compound & space group & case & functional & remark & result & observed \\
\hline
P42/mnm SnO2(100) on Pnma CaSnO3(001) & - & - & r2SCAN+rVV10 & - & work of interfacial separation 2.71 J/m²; shortest distance across the interface 2.01 angstrom; interface dipole (ID) 2.00 eV & - \\
hexagonal La (0001)/tetragonal GeO2 (110) junction & - & - & r2SCAN+rVV10 & - & shortest distance across the interface 2.37 angstrom; interface dipole (ID) -2.51 eV & - \\
Na3Zn2Al3S8 & P-4 & - & DFT (r2SCAN) & - & net spin moment 0.00 μB per atom & - \\
α-Ti3AlC2 (0001)/cubic Li3Sb (111) junction & - & - & r2SCAN+rVV10 & - & shortest distance across the interface 2.75 angstrom; interface dipole (ID) 2.76 eV & - \\
orthorhombic Ca2Sn (001)/tetragonal BaO2 (001) & - & - & r2SCAN+rVV10 with HSE06 band edges & - & VBO (Ca2Sn − BaO2) 2.77 eV; CBO (Ca2Sn − BaO2) -0.706 eV & - \\
cubic NaBr (100)/tetragonal CdSiAs2 (110), coincidence cell 2 & - & - & r2SCAN+rVV10 with HSE06 band edges & - & VBO (NaBr − CdSiAs2) -2.32 eV; CBO (NaBr − CdSiAs2) 1.56 eV & - \\
TlInCl2 & P4/mmm & - & hybrid DFT (HSE06) & - & assured HSE06 hole DOS effective mass 0.46 m_e & - \\
Pnma Ni2Ge(001) on P63mc AlN(10-10) & - & - & r2SCAN+rVV10 & this method failed a lab check: work of separation & work of interfacial separation 2.56 J/m² & - \\
Fm-3m CaS(100) on Pnnm RuAs2(101) & - & - & r2SCAN+rVV10 with HSE06 band edges & - & VBO (CaS − RuAs2) -1.38 eV; CBO (CaS − RuAs2) 1.02 eV & - \\
Ta3P & I-4 & - & DFT (r2SCAN) & - & calculated density 14.67 g/cc; formation energy with respect to competing phases 23 meV/atom; cohesive energy (E_coh) 7.46 eV/atom; electronic density of states at the Fermi level N(EF) 0.53 per eV per atom & Ta3P (P42/n): density = 14.746 g/cm³ (X-ray) \\
Ba on Si(001) & - & - & r2SCAN with HSE06 band edges & this method failed a lab check: a barrier's change between two nitrides or other such compounds on Si or Ge & ΦBn 0.0713 eV; ΦBp 1.05 eV & - \\
monolayer WSi2N4 on VS2 & - & - & r2SCAN+rVV10 with HSE06 band edges & this method failed a lab check: a barrier's change between two contacts, against spectra & ΦBn 2.34 eV; ΦBp 0.355 eV & - \\
P63mc MgTe(10-10) on Fm-3m PbSe(111) & - & - & r2SCAN+rVV10 with HSE06 band edges & - & VBO (MgTe − PbSe) -1.06 eV; CBO (MgTe − PbSe) 1.74 eV & - \\
trigonal AgScSe2 (10-12)/orthorhombic CsCuO (110) junction & - & - & r2SCAN+rVV10 & - & work of interfacial separation 0.266 J/m²; shortest distance across the interface 3.51 angstrom; interface dipole (ID) 2.40 eV & - \\
Ga4Ti5O16 & C2/m & - & DFT (r2SCAN) & - & calculated direct band gap 2.65 eV & - \\
Sc3P & Pnma & (201) slab & DFT (r2SCAN) & - & WF 3.05 eV & - \\
Fm-3m LiCl(100) on Pnma LaBO3(101) & - & - & r2SCAN+rVV10 & - & work of interfacial separation 0.520 J/m²; shortest distance across the interface 1.88 angstrom; interface dipole (ID) 0.821 eV & - \\
2H delafossite CuGaO2 & - & partner: Au(111) & a learned potential, on a structure that it relaxed and DFT didn't & - & work of adhesion to Au(111) from a machine-learning potential (structure relaxed with the potential, not with DFT) 0.60 J/m²; MLIP wetting ratio with Au(111) (MLIP-relaxed structure, no DFT relaxation) 0.22; interface energy with Au(111) from a machine-learned potential (structure relaxed with that potential, not DFT) 1.79 J/m² & - \\
GeSi4C5 & Cmc2_1 & - & hybrid DFT (HSE06) & - & calculated direct band gap 3.37 eV; bandgap calculated with spin–orbit coupling (SOC) 3.21 eV & - \\
rhombohedral InSe (0001)/rhombohedral RbTmO2 (0001) junction & - & - & r2SCAN+rVV10 & - & work of interfacial separation 0.274 J/m²; shortest distance across the interface 3.62 angstrom; interface dipole (ID) 2.58 eV & - \\
ThNi2RuBe2 & Cmmm & (131) slab, spin polarization neglected & DFT (r2SCAN) & - & WF 3.92 eV & - \\
orthorhombic Y4C5 (010) on a cubic SrS (100) substrate & - & - & r2SCAN+rVV10 with HSE06 band edges & this method failed a lab check: a barrier's change between two metals on one substrate & ΦBn 0.762 eV; ΦBp 2.65 eV & - \\
γ-AgI (110)/cubic PbTe (110), coincidence cell 2 & - & - & r2SCAN+rVV10 with HSE06 band edges & - & VBO (AgI − PbTe) -0.752 eV; CBO (AgI − PbTe) 1.14 eV & - \\
1T'-MoTe2 (001) on a zinc-blende BeTe (110) substrate & - & - & r2SCAN+rVV10 with HSE06 band edges & this method failed a lab check: a barrier's change between two metals on one substrate & ΦBn 1.59 eV; ΦBp 0.795 eV & - \\